{"compound": "Ni8Sn2Sb (001) surface", "space_group": "Immm, no. 71", "system": "10.9 Å film", "method": "DFT (LDA)", "remark": "doubtful: it includes the strain energy of another functional's geometry", "specific surface energy [J m-2]": 2.23}
{"compound": "Sc7Ge2Te2 (010) surface", "space_group": "Imm2, no. 44", "system": "13.7 Å film", "method": "DFT-r2SCAN", "electronic DOS in a window of about ±0.2 eV centered on the Fermi energy [states/eV per atom]": 0.989}
{"compound": "AlB2-type TiB2", "system": "substitutional Ga impurity at the Ti site, 1 in 8", "method": "r²SCAN+SOC", "substitutional energy [eV]": 5.74}
{"compound": "ZrSc3N4", "space_group": "Pm-3m", "method": "revTPSS", "electronic DOS in a window of about ±0.4 eV centered on the Fermi energy [states/eV per atom]": 0.147}
{"compound": "Bi2Te2Se (010) surface", "space_group": "P21/m, no. 11", "system": "10.8 Å film", "method": "SCAN", "remark": "doubtful: the cell's symmetry or starting geometry may have kept it from a lower structure", "electron affinity [eV]": 4.97}
{"compound": "LiGaO2", "space_group": "I-42d, no. 122", "system": "neutral vacant Li site, 32-atom cell, from the pure elements", "method": "MACE-MPA-0+D3(BJ) (machine-learned potential)", "defect formation enthalpy ΔH_f [eV]": 4.66}
{"compound": "CsKPb2Bi2", "space_group": "Cm, no. 8", "system": "substitutional As impurity at the Bi site, 1 in 12", "method": "r²SCAN+rVV10", "remark": "doubtful: it includes the strain energy of another functional's geometry", "substitutional energy [eV]": 0.07}
{"compound": "Mg6VFeO8", "space_group": "P4/mmm", "method": "DFT-HSE06", "maximum local spin moment [μB]": 3.667}
{"compound": "MgCr2Te4", "space_group": "I41/amd, no. 141", "system": "substitutional Co impurity at the Cr site, 1 in 8", "method": "DFT-r2SCAN", "remark": "doubtful: it includes the strain energy of another functional's geometry", "substitutional energy [eV]": 1.39}
{"compound": "Ga3Al5P7As", "space_group": "R3m, no. 160", "method": "HSEsol", "theoretical maximum bandgap in the neighbourhood of the Fermi energy [eV]": 2.032, "theoretical occupied-unoccupied gap [eV]": 2.032}
{"compound": "PbS2", "system": "(010) film, about 10 Å thick", "method": "rMS-RPBEl", "E_vac − E_VBM [eV]": 4.09}
{"compound": "AlSnO3 (10-10) surface", "space_group": "P-31m, no. 162", "system": "8.6 Å film", "method": "DFT-HSE06", "theoretical min. direct gap [eV]": 3.562}
{"compound": "Na2ZrF6", "space_group": "P-31m, no. 162", "system": "neutral Zr-on-Na antisite defect, 27-atom cell, from the pure elements", "method": "DFT-PBEsol", "defect formation enthalpy ΔH_f [eV]": 4.78}
{"compound": "ScRuGa", "space_group": "P-62m", "system": "neutral Ru-on-Ga antisite (next to 3 Ru and 6 Sc), 27-atom cell", "method": "DFT-PBEsol", "electronic DOS in a window of about ±0.4 eV centered on the Fermi energy [states/eV per atom]": 0.602}
{"compound": "MgGaAlSe2Te2", "space_group": "P1, no. 1", "system": "substitutional S impurity at the Se site (site 2 of 2), 25% S", "method": "DFT-HSE06", "a-axis length [Å]": 5.942, "unit-cell parameter b [Å]": 6.051, "c lattice constant [Å]": 6.904, "average distance from the impurity site to the 3 nearest atoms [Å]": 2.362, "volumetric strain based on volume per atom [%]": -1.468}
{"compound": "RhNi3Se8", "space_group": "P-3m1", "system": "neutral Se vacancy (next to 2 Ni and 1 Rh), 36-atom cell, from the pure elements", "method": "r²SCAN+rVV10", "remark": "doubtful: it includes the strain energy of another functional's geometry", "defect formation enthalpy ΔH_f [eV]": 1.44}